DFT results

- monoclinic HfO2, hafnium self-interstitial, charge +1, spin 1/2, about C1 symmetry, nucleus: O with 4 Hf at 2.11 to 2.23 Å, 2.14 Å from the atom with the most spin: r2SCAN on HSE06 geometries oxygen-17 quadrupole coupling constant (QCC) 1.21 MHz, net unpaired spin inside the atomic Voronoi polyhedron 0.052 electrons